First-principles data

HSE06 hybrid DFT run on Ti2TaMoNi2 (space group P4mm) finished: near-Fermi-level density of states (DOS, window half-width ≈ 0.2 eV) = 0.727 states/eV per atom
r2SCAN+D3(BJ) run on ordered InSe0.5S0.5 (space group P-6m2), biaxial ε_∥ = +2%, (0001) plane finished: hole effective mass (harmonic mean over directions) = 0.214 m0, E_strain = 6.073 meV/atom, mean in-plane stress (negative in compression) = 1.692 GPa
r2SCAN meta-GGA run on Ir6NiRu (space group Cmmm), biaxial ε_∥ = +2.4%, (001) plane finished: volume = 14 A^3/atom
DFT (PBEsol) run on TiAlCu3 (space group R-3m), R-3m atomic arrangement with 37% mixed pairs finished: calculated bandgap energy = 0.0 eV
DFT (PBEsol) run on Co6Cu2FeNi (space group Amm2) finished: D_calc = 9.289 g/cc, ⟨d_NN⟩ = 2.444 angstrom, a = 4.011 angstrom, lattice constant b = 2.461 angstrom, length of lattice vector c = 21.56 angstrom, average nearest-neighbor distance at the 12-coordinate Cu site = 2.497 angstrom
MACE-MPA-0 (machine-learned potential) run on Cs2TcF6 (space group P-3m1), +0.75% shear, axes [1-100] and [0001] finished: E_strain = 0.024 meV/atom, shear stress τ = 0.047 GPa
OFR2 run on TiSe2 (titanium diselenide) (space group P63mc), at 1 gigapascals (remark: doubtful: the average over energy may be far from the value at the Fermi level itself, and can even change the other way) finished: near-Fermi-level density of states (DOS, window half-width ≈ 0.2 eV) = 0.300 states/eV per atom
r2SCAN meta-GGA run on NbSb (space group P213) finished: E_f = -0.2 eV per atom
DFT (PBEsol) run on MnPt2 (space group I41/amd) finished: volume = 14 A^3/atom
HSE06+D3(BJ) run on C10H18Br2N4Te2Sn (space group P-1) (remark: doubtful) finished: electron effective mass m* = 1.53 m0
HSEsol run on BiNi2GaO6 (space group R3), biaxial ε_∥ = -2.4%, (11-20) plane (remark: doubtful: the cell isn't fully relaxed) finished: net spin moment = 0.2 μB per atom
PBEsol+DMFT run on MoFe3 (space group Pmmn) finished: largest paramagnetic-state d-shell local moment at long times = 0.431 μ_B, max. instantaneous d moment = 1.857 μ_B, effective mass enhancement = 1.537